Task: estimate the DD-r2SCANH result for Föppl-structure LiO (-0.75% uniaxial strain along [1-100]).
Answer: optical absorption threshold at 10 per micron 7.473 eV, reflectance (589 nm) 4.940 %, n at 589 nm 1.571, absorption index k at 589 nm 0.000, n at 193 nm 1.748 and absorption index k at 193 nm 0.001

Task: estimate the DFT-PBEsol result for monoclinic Pb<sub>2</sub>SiGe<sub>2</sub> (space group No. 8).
Answer: mean atomic volume 28.4 A^3/atom

Q: What does BEEF-vdW give for RbRhS2 (space group R3m)?
A: The mean atomic volume is 22.0 A^3/atom.

Q: What does DFT-r2SCAN give for SrCaY4O8 (space group F-43m)?
A: The mean atomic volume is 16.3 A^3/atom.

Task: estimate the DFT-PBEsol result for Ba7FeBi2O2 (space group I4/mmm) (remark: doubtful).
Answer: magnetic moment 0.10 μB/atom

Task: estimate the DFT-PBEsol result for cubic TiCo<sub>5</sub> (space group No. 216) (remark: doubtful; without LO-TO splitting).
Answer: maximum zone-center phonon frequency (no LO-TO splitting) 428 1/cm

Q: What does DFT-PBEsol give for orthorhombic Ba<sub>2</sub>ZnSbBi (space group No. 36) (remark: doubtful: the gap is so narrow that the bands may be crossed or inverted)?
A: The computed band gap is 0.04 eV.

Task: estimate the DFT-r2SCAN result for KNaLiAg3P2 (space group R3m) (on the lattice of KNaLiAu3P2) (remark: doubtful).
Answer: reflectance (589 nm) 39.13 % and absorption index k at 589 nm 1.306